1. Sc$_{4}$TiVNi$_{6}$ (C2/m, #12): r²SCAN electronic density of states near the Fermi level (within about 0.4 eV) 0.741 states/eV per atom
2. ordered Sr$_{0.5}$Ca$_{1.5}$Pt$_{3}$Zn (R3m, #160): GGA-PBEsol electronic density of states near the Fermi level (within about 0.4 eV) 0.361 states/eV per atom, shear modulus (VRH average) 53.13 GPa, modulus of elasticity (Hill average) 139.3 GPa, highest Gamma-point phonon wavenumber of the calculated cell 244.2 cm⁻¹, ΔH$_{mix}$ relative to Ca$_{2}$Pt$_{3}$Zn (R$\bar{3}$m) and Sr$_{2}$Pt$_{3}$Zn (R$\bar{3}$m) 3.814 meV/atom, isotropic Poisson ratio (VRH) 0.311
3. HfAlB4 (P6/mmm), 1 + 1 superlattice: r²SCAN electronic density of states near the Fermi level (within about 0.4 eV) 0.179 states/eV per atom, Drude plasma energy ħω_p averaged over directions 5.700 eV, in-plane Drude plasma frequency 5.630 eV, ħω_p,c 5.838 eV, direction-averaged ρλ 12.38 10⁻¹⁶ Ω m², basal-plane resistivity scaling figure of merit (ρ$_{0λ}$) 12.13 10⁻¹⁶ Ω m²
4. ordered Zr$_{2}$As$_{0.5}$P$_{0.5}$ (Imma, #74): LDA electronic density of states near the Fermi level (within about 0.4 eV) 0.608 states/eV per atom
5. HfNb$_{2}$O$_{4}$ (I4$_{1}$/amd, #141): HISS electronic density of states near the Fermi level (within about 0.4 eV) 0.243 states/eV per atom
6. ZrIn$_{3}$ (Fmmm, #69): GGA-PBEsol electronic density of states near the Fermi level (within about 0.4 eV) 0.389 states/eV per atom
7. CuSn$_{4}$ (Ccce, #68): optB88-vdW electronic density of states near the Fermi level (within about 0.4 eV) 0.447 states/eV per atom
8. MoCo5RhGa (Pmmm): PBEsol+SOC electronic density of states near the Fermi level (within about 0.4 eV) 1.257 states/eV per atom, maximum spin magnetic moment on a single atom 0.916 μB, largest absolute orbital contribution to an atom's magnetic moment 0.054 μB
9. Y$_{6}$BiO$_{12}$ (R$\bar{3}$, #148): r2SCAN-L electronic density of states near the Fermi level (within about 0.4 eV) 0.608 states/eV per atom
10. Ti$_{3}$Ta$_{2}$NbMn$_{3}$Ru$_{3}$ (Cmm2, #35): r2SCAN+rVV10 electronic density of states near the Fermi level (within about 0.4 eV) 0.265 states/eV per atom
11. ordered HfTa$_{0.5}$Nb$_{0.5}$Si$_{0.5}$Ge$_{0.5}$ (C2/c, #15): HSE electronic density of states near the Fermi level (within about 0.4 eV) 0.359 states/eV per atom, ΔH$_{mix}$ relative to Hf$_{2}$TaNbGe$_{2}$ (Immm) and Hf$_{2}$TaNbSi$_{2}$ (Immm) 0.49 meV/atom
12. Sc$_{6}$Sn$_{2}$SiTe$_{3}$ (C2/m, #12), under an applied pressure of 1 GPa: GGA-PBEsol electronic density of states near the Fermi level (within about 0.4 eV) 0.344 states/eV per atom
13. ordered Rh$_{5}$Zn$_{0.5}$Cd$_{0.5}$ (I4/mmm, #139): LDA electronic density of states near the Fermi level (within about 0.4 eV) 1.260 states/eV per atom
14. In$_{4}$AsN$_{3}$ (Pm$\bar{3}$m, #221): GGA-PBEsol electronic density of states near the Fermi level (within about 0.4 eV) 0.328 states/eV per atom, highest Gamma-point phonon wavenumber of the calculated cell 329.1 cm⁻¹
15. ordered HfSi$_{0.5}$Ge$_{0.5}$ (Pmn2$_{1}$, #31): WC electronic density of states near the Fermi level (within about 0.4 eV) 0.258 states/eV per atom
16. marcasite-type ruthenium dinitride: LDA electronic density of states near the Fermi level (within about 0.4 eV) 0.528 states/eV per atom
17. B$_{3}$P$_{2}$Bi (P3m1, #156), using the B$_{3}$P$_{2}$Sb cell parameters: LDA electronic density of states near the Fermi level (within about 0.4 eV) 0.087 states/eV per atom
18. LaNiO3 (R-3c): r²SCAN electronic density of states near the Fermi level (within about 0.4 eV) 0.116 states/eV per atom, spin polarization near the Fermi level 92.80 %, maximum spin magnetic moment on a single atom 0.982 μB
19. ordered Hf$_{1.5}$Zr$_{0.5}$MoN$_{3}$ (P$\bar{6}$m2, #187): r²SCAN electronic density of states near the Fermi level (within about 0.4 eV) 0.498 states/eV per atom
20. Ca$_{4}$Ir$_{2}$PdPtZn$_{2}$ (Cm, #8): HSE electronic density of states near the Fermi level (within about 0.4 eV) 0.274 states/eV per atom, ΔH$_{mix}$ relative to Ca$_{2}$IrPdZn (Imm2) and Ca$_{2}$IrPtZn (Imm2) 0.951 meV/atom
21. Cr2MoCo (Fm-3m): PBEsol+SOC (remark: doubtful) electronic density of states near the Fermi level (within about 0.4 eV) 1.116 states/eV per atom, maximum spin magnetic moment on a single atom 1.104 μB, largest absolute orbital contribution to an atom's magnetic moment 0.055 μB
22. Mn2Fe4Al3In3 (I4/mmm): r2SCAN+rVV10 electronic density of states near the Fermi level (within about 0.4 eV) 0.530 states/eV per atom, spin polarization near the Fermi level -45.10 %, maximum spin magnetic moment on a single atom 3.454 μB
23. Fe$_{3}$Ni$_{3}$Ga$_{2}$ (Fmmm, #69): PBEsol+SOC electronic density of states near the Fermi level (within about 0.4 eV) 0.959 states/eV per atom, maximum spin magnetic moment on a single atom 2.578 μB, largest absolute orbital contribution to an atom's magnetic moment 0.080 μB
24. MoIr$_{5}$ (P2/m, #10): r2SCAN+rVV10 electronic density of states near the Fermi level (within about 0.4 eV) 0.655 states/eV per atom
25. In$_{3}$Al$_{2}$SbTe$_{6}$ (C2/m, #12): SCAN+rVV10 electronic density of states near the Fermi level (within about 0.4 eV) 0.235 states/eV per atom
26. LaNi$_{3}$Cu$_{2}$ (P6/mmm, #191): HSE (remark: doubtful: the average over energy may be far from the value at the Fermi level itself, and can even change the other way) electronic density of states near the Fermi level (within about 0.4 eV) 0.350 states/eV per atom
27. SrCu$_{2}$O$_{3}$ (Cmmm, #65): vdW-DF-C09 electronic density of states near the Fermi level (within about 0.4 eV) 0.314 states/eV per atom
28. L12 PtAu$_{3}$: HSE12 electronic density of states near the Fermi level (within about 0.4 eV) 0.275 states/eV per atom
29. VAu$_{5}$ (P2/m, #10): r²SCAN electronic density of states near the Fermi level (within about 0.4 eV) 0.471 states/eV per atom, maximum spin magnetic moment on a single atom 2.664 μB
30. Nb$_{6}$InBi (Pm$\bar{3}$, #200): r2SCAN+SOC electronic density of states near the Fermi level (within about 0.4 eV) 1.067 states/eV per atom, ΔH$_{mix}$ relative to Nb$_{3}$In (Pm$\bar{3}$n) and Nb$_{3}$Bi (Pm$\bar{3}$n) 4.823 meV/atom
31. YTi2Al9 (P-3m1): r²SCAN electronic density of states near the Fermi level (within about 0.4 eV) 0.432 states/eV per atom, shear modulus (VRH average) 70.93 GPa, modulus of elasticity (Hill average) 172.9 GPa, highest Gamma-point phonon wavenumber of the calculated cell 367.1 cm⁻¹, ΔH$_{mix}$ relative to YAl$_{3}$ (Pm$\bar{3}$m) and TiAl$_{3}$ (Pm$\bar{3}$m) 29.74 meV/atom, isotropic Poisson ratio (VRH) 0.219
32. ordered CaAuAs$_{0.25}$P$_{0.75}$ (Fmm2, #42): HSE electronic density of states near the Fermi level (within about 0.4 eV) 0.168 states/eV per atom, ΔH$_{mix}$ relative to CaAuAs (P$\bar{6}$m2) and CaAuP (P$\bar{6}$m2) 0.385 meV/atom